Calculations on BeGaF5 (C2/c) with r2SCAN with spin–orbit coupling yield a spin splitting ΔEVB of 0.00 meV, a k-linear spin-splitting coefficient of the valence band of 0.00 eV Å, a conduction-electron spin splitting of 0.00 meV and a spin-splitting parameter α of the conduction band of 0.00 eV Å.

Calculations on C₁₈H₁₁N₃O₂ (P1, #1) with r2SCAN with spin–orbit coupling yield a spin splitting ΔEVB of 0.00 meV and a conduction-electron spin splitting of 0.00 meV.

Calculations on C₉H₂₀N₄ (Cmc2₁, #36) with r2SCAN with spin–orbit coupling yield a spin splitting ΔEVB of 0.00 meV and a conduction-electron spin splitting of 0.00 meV.

Calculations on Zr(NH₃)F₄ (P1̄, #2) with r2SCAN with spin–orbit coupling yield a spin splitting ΔEVB of 0.00 meV, a k-linear spin-splitting coefficient of the valence band of 0.00 eV Å, a conduction-electron spin splitting of 0.00 meV and a spin-splitting parameter α of the conduction band of 0.00 eV Å.

With r2SCAN with spin–orbit coupling, we obtain for NaHF₂ (I4/mcm, #140) a spin splitting ΔEVB of 0.00 meV, a k-linear spin-splitting coefficient of the valence band of 0.00 eV Å, a conduction-electron spin splitting of 0.00 meV and a spin-splitting parameter α of the conduction band of 0.00 eV Å.

With r2SCAN with spin–orbit coupling, we obtain for NaInGa2Br8 (P-3) a spin splitting ΔEVB of 0.00 meV, a k-linear spin-splitting coefficient of the valence band of 0.00 eV Å, a conduction-electron spin splitting of 0.00 meV and a spin-splitting parameter α of the conduction band of 0.00 eV Å.

Calculations on RbLaMgTe3 (Cmcm) with r2SCAN with spin–orbit coupling yield a spin splitting ΔEVB of 0.00 meV, a k-linear spin-splitting coefficient of the valence band of 0.00 eV Å, a conduction-electron spin splitting of 0.00 meV and a spin-splitting parameter α of the conduction band of 0.00 eV Å.

With r2SCAN with spin–orbit coupling, we obtain for double perovskite Ba2YBiO6 (Fm-3m) a spin splitting ΔEVB of 0.00 meV, a k-linear spin-splitting coefficient of the valence band of 0.00 eV Å, a conduction-electron spin splitting of 0.00 meV and a spin-splitting parameter α of the conduction band of 0.00 eV Å.

Calculations on SrCa₂BN₃ (P4/mmm, #123) with r2SCAN with spin–orbit coupling yield a spin splitting ΔEVB of 0.00 meV, a k-linear spin-splitting coefficient of the valence band of 0.00 eV Å, a conduction-electron spin splitting of 0.00 meV and a spin-splitting parameter α of the conduction band of 0.00 eV Å.

Calculations on C₈H₁₀Br₃NO₈Pb (P1̄, #2) with r2SCAN with spin–orbit coupling yield a spin splitting ΔEVB of 0.00 meV, a k-linear spin-splitting coefficient of the valence band of 0.00 eV Å, a conduction-electron spin splitting of 0.00 meV and a spin-splitting parameter α of the conduction band of 0.00 eV Å.

Calculations on K₂SrF₆ (P1̄, #2) with r2SCAN with spin–orbit coupling yield a spin splitting ΔEVB of 0.00 meV, a k-linear spin-splitting coefficient of the valence band of 0.00 eV Å, a conduction-electron spin splitting of 0.00 meV and a spin-splitting parameter α of the conduction band of 0.00 eV Å.

With r2SCAN with spin–orbit coupling, we obtain for BaZrSe₂S (P4/mmm, #123) a spin splitting ΔEVB of 0.00 meV, a k-linear spin-splitting coefficient of the valence band of 0.00 eV Å, a conduction-band spin-orbit splitting ΔSO of 0.063 eV, a conduction-electron spin splitting of 0.00 meV and a spin-splitting parameter α of the conduction band of 0.00 eV Å.